First-principles data

According to LC-ωPBE-D3(BJ)/SMD//B3LYP-D4 with no outer waters, the aqueous conversion of [WO3(C2H4NO2)2]²⁻ (distorted octahedral, singlet, ligand bound by 2 amine N and 1 carboxyl O) to [WO2(C2H4NO2)2(OH)2]²⁻ (octahedral, singlet, ligand bound by 2 amine N) (balanced by liquid water; ligand, in any protonation state: glycinate) (remark: not checked against measurements) has a standard-state Gibbs free energy change (25 °C) of 32.8 kJ mol⁻¹.

At the r²SCAN+rVV10 level, Ni_5 supported on CH3-passivated Si(111), every top-layer Si atom capped by a single CH3 (before reaction with the surface) (remark: this method missed its lab check; an atom lies within the surface; the lowest form lies wholly beneath the top layer; a larger cell may hold a lower, longer shape; the flat form isn't level) shows a heaped or upright minus flat-lying energy difference of -0.10 eV.